Simulation summary

crystal & space group & case & functional & calculated electronic band gap [eV] \\
\hline
GeO$_4$Si & Cmmm, no. 65 & +3% [001]/[010] shear strain & LDA & 3.40 \\